DFT results

r2SCAN+D3(BJ) run on Ti3Se2S4 (C2/m) finished: density of states within about 0.2 eV of the Fermi energy = 0.109 states/eV per atom
HISS run on In2B2N2SbAs (Cm) finished: density of states within about 0.2 eV of the Fermi energy = 0.033 states/eV per atom
r2SCAN+rVV10 run on Mo2MnVPt4 (Cmmm) (remark: doubtful) finished: density of states within about 0.2 eV of the Fermi energy = 0.634 states/eV per atom, degree of spin polarisation around E_F = -3.55 %, largest on-site spin moment = 3.642 μ_B
GGA-PBEsol run on InGa2Bi3 (I-4m2), on the lattice of InGa2Sb3 finished: density of states within about 0.2 eV of the Fermi energy = 0.084 states/eV per atom